First-principles data

the bands' velocities (r²SCAN, with PBEsol's spin-orbit correction) predicts that Th2C (space group R-3m) has a plasma energy in r2SCAN, with any correction for spin-orbit coupling of 4.31 eV.

the bands' velocities (r²SCAN, with PBEsol's spin-orbit correction) gives CuLaSb2 (space group P4/nmm) a plasma energy in r2SCAN, with any correction for spin-orbit coupling of 4.48 eV.

the bands' velocities (r²SCAN, with PBEsol's spin-orbit correction) gives Ti3WC4 (space group R-3m) a plasma energy in r2SCAN, with any correction for spin-orbit coupling of 4.33 eV.

the bands' velocities (r²SCAN, with PBEsol's spin-orbit correction) gives BeHfSi (space group P63/mmc) a plasma energy in r2SCAN, with any correction for spin-orbit coupling of 2.02 eV.

the bands' velocities (r²SCAN, with PBEsol's spin-orbit correction) predicts that IrZrHf2N (space group Cmcm) has a plasma energy in r2SCAN, with any correction for spin-orbit coupling of 3.06 eV.

the bands' velocities (r²SCAN, with PBEsol's spin-orbit correction) predicts that HfCu4Be (space group R3m) has a plasma energy in r2SCAN, with any correction for spin-orbit coupling of 1.83 eV.

the bands' velocities (r²SCAN, with PBEsol's spin-orbit correction) predicts that Hf3SiC (space group Cmcm) has a plasma energy in r2SCAN, with any correction for spin-orbit coupling of 4.00 eV.

the bands' velocities (r²SCAN, with PBEsol's spin-orbit correction) predicts that Nb2HfC2 (space group R-3m) (spin-orbit: if heavy) has a plasma energy in r2SCAN, with any correction for spin-orbit coupling of 3.61 eV.